r2SCAN predicts that Au3Cu5 in Cmmm (at 3 GPa) has an atomic volume of 13.6 Å³/atom. MN15-L predicts that SrCaS2 in R-3m has a computed band gap of 2.90 eV. LDA gives Tl2H2I3Br in Fmm2 an atomic volume of 28.5 Å³/atom. optB86b-vdW predicts that Li2Mg2AlGaO6 in C2 has an electron effective mass of 0.40 mₑ.